Calculations on a Ga monovacancy adjacent to interstitial H (V<sub>Ga</sub>–H<sub>i</sub>) in zinc-blende gallium monoarsenide (charge 0, spin 1, about Cs symmetry, nucleus: As with 4 Ga at 2.45 to 2.47 Å, 4.04 Å from the atom with the most spin, mean of 2 alike) with HSE06 (remark: the ground state is unsure; the isotropic part lacks core polarization; in a test radical the isotropic part was over 25% off the all-electron value) yield a ⁷⁵As hyperfine principal component A<sub>1</sub> (ordered by increasing magnitude) of -1.27 MHz, a ⁷⁵As A-tensor principal value (second largest in magnitude) of -1.59 MHz and a largest-magnitude principal value of the ⁷⁵As hyperfine tensor of 23.2 MHz.